Computed values

When NbWIr6 (space group P-6m2) is calculated with SG4, the density of states N(E) averaged over approximately E_F ± 0.4 eV is 0.461 states/eV per atom. We ran HSE06 hybrid DFT on orthorhombic YPdAl and found that its density of states N(E) averaged over approximately E_F ± 0.4 eV is 0.387 states/eV per atom. When orthorhombic SrCaAg2 (space group No. 51) is calculated with HISS, the density of states N(E) averaged over approximately E_F ± 0.4 eV is 0.462 states/eV per atom. We ran r2SCAN meta-GGA on a neutral missing hafnium atom (site 5 of 5) in monoclinic TiHf5NbC7 (space group No. 8) (cell size N_atoms = 42) and found that its density of states N(E) averaged over approximately E_F ± 0.4 eV is 0.323 states/eV per atom. We ran DFT (PBEsol) on substitutional selenium on the sulfur site (3-fold site) in rhombohedral Hf5S8 (space group No. 166) (site fraction 1/16) and found that its density of states N(E) averaged over approximately E_F ± 0.4 eV is 0.317 states/eV per atom. We ran DFT (PBEsol) on Mg substituting for Ba (next to 8 Ba, 4 Ca and 2 Sr) in Ba2SrCa (space group P4mm) (1 in 16) and found that its density of states N(E) averaged over approximately E_F ± 0.4 eV is 1.404 states/eV per atom. We ran DFT (PBEsol) on a neutral silver antisite on the calcium site in tetragonal Sr2CaAg2 (space group No. 127) (cell size N_atoms = 30) and found that its density of states N(E) averaged over approximately E_F ± 0.4 eV is 0.640 states/eV per atom. We ran SOGGA on tetragonal Nb6ON5 (space group No. 139) and found that its density of states N(E) averaged over approximately E_F ± 0.4 eV is 0.596 states/eV per atom. We ran DFT (PBEsol) on a neutral missing copper atom in tetragonal NiCuAl (space group No. 107) (cell size N_atoms = 27) and found that its density of states N(E) averaged over approximately E_F ± 0.4 eV is 0.474 states/eV per atom. We ran DFT (PBEsol) on K substituting for Ba in BaSrCa2Cu (space group P2/m) (1 in 6) and found that its density of states N(E) averaged over approximately E_F ± 0.4 eV is 0.999 states/eV per atom. We ran HSE06 hybrid DFT on neutral oxygen in an interstitial position in tetragonal Ta8W (space group No. 139) (cell size N_atoms = 27) and found that its density of states N(E) averaged over approximately E_F ± 0.4 eV is 0.783 states/eV per atom. We ran r2SCAN meta-GGA on substitutional manganese on the copper site in Heusler HoCu2In (site fraction 1/16) (remark: doubtful: the cells may be in different spin or electronic states, so their differences needn't come from the stated change) and found that its density of states N(E) averaged over approximately E_F ± 0.4 eV is 0.694 states/eV per atom and its spin polarisation of the electronic states near the Fermi level is -54.91 %. We ran HSE06 hybrid DFT on a neutral missing tin atom in rhombohedral Sc4Ru2GaSn (space group No. 166) (cell size N_atoms = 32) and found that its density of states N(E) averaged over approximately E_F ± 0.4 eV is 0.385 states/eV per atom. We ran HSE06 hybrid DFT on rhombohedral Hf2Zr5C7 (space group No. 166) and found that its density of states N(E) averaged over approximately E_F ± 0.4 eV is 0.109 states/eV per atom. When a neutral germanium antisite on the platinum site in cubic PtGaGe (space group No. 216) (cell size N_atoms = 24) is calculated with r2SCAN meta-GGA, the density of states N(E) averaged over approximately E_F ± 0.4 eV is 0.297 states/eV per atom. We ran r2SCAN meta-GGA on orthorhombic Ti3NbSi2 (space group No. 42) and found that its density of states N(E) averaged over approximately E_F ± 0.4 eV is 0.552 states/eV per atom and its alloy formation enthalpy from the I4/mcm parent compounds Ti2Si and Nb2Si is -22.48 meV/atom. When substitutional arsenic on the phosphorus site (next to 6 Rh and 3 Ti) in trigonal TiRhP (space group No. 157) (site fraction 1/9) is calculated with OFR2, the density of states N(E) averaged over approximately E_F ± 0.4 eV is 0.641 states/eV per atom. When monoclinic Cu8Li3Zn3 (space group No. 12) is calculated with SG4, the density of states N(E) averaged over approximately E_F ± 0.4 eV is 0.283 states/eV per atom. When cubic TiAgCuGa (space group No. 216) is calculated with r2SCAN meta-GGA, the density of states N(E) averaged over approximately E_F ± 0.4 eV is 0.498 states/eV per atom. We ran MVS on Mg12Zn2InGa3 (space group P-6) and found that its density of states N(E) averaged over approximately E_F ± 0.4 eV is 0.317 states/eV per atom. When a neutral ruthenium antisite on the hafnium site (13-fold site) in hexagonal Hf6RuIn2 (space group No. 189) (cell size N_atoms = 27) is calculated with TM, the density of states N(E) averaged over approximately E_F ± 0.4 eV is 0.916 states/eV per atom. We ran MS-B86bl on orthorhombic ScCuB (space group No. 63) and found that its density of states N(E) averaged over approximately E_F ± 0.4 eV is 0.357 states/eV per atom. When monoclinic Pd3AgZn (space group No. 12) is calculated with DFT (PBEsol), the density of states N(E) averaged over approximately E_F ± 0.4 eV is 0.490 states/eV per atom. When a neutral Pt-on-As antisite (site 2 of 2) in CaPtAs (space group P-6m2) (36-atom cell) is calculated with HISS (remark: doubtful), the density of states N(E) averaged over approximately E_F ± 0.4 eV is 0.329 states/eV per atom.